Computed values

With r2SCAN meta-GGA, we obtain for Th5Rh2 (space group C2/c) a net spin moment of 0.00 μB/atom.

With r2SCAN meta-GGA, we obtain for HgIn4As4Se (space group R3m) a net spin moment of 0.00 μB/atom.

With r2SCAN meta-GGA, we obtain for CoNiAl2 (space group P4/mmm) a net spin moment of 0.18 μB/atom.

Calculations on monoclinic LiMnO2 (space group C2/m) with r2SCAN+U yield a net spin moment of 0.00 μB/atom.